{"formula": "Ge2 Sb1 Sc1 Se5", "sg": "P3m1, no. 156", "xc": "HSE06", "computed band gap E_g [eV]": 0.9}
{"formula": "Al1 B1 Fe3", "sg": "Pm-3m, no. 221", "xc": "MS2", "remark": "doubtful", "cell volume per atom [Å³/atom]": 11}
{"formula": "Al2 As6 Ga3 In1", "sg": "P3m1, no. 156", "xc": "r2SCAN", "cell volume per atom [Å³/atom]": 24}
{"formula": "O2 Si1", "sg": "C2221, no. 20", "case": "(100) plane strained biaxially by -3%", "xc": "GLLB-SC", "average electron effective mass [m0]": 0.57, "experiment": "O2 Si1 (amorphous): electron mass = 0.5 m_e (film, tunnelling effective mass, thermally grown thin oxide, Fowler-Nordheim tunnelling)"}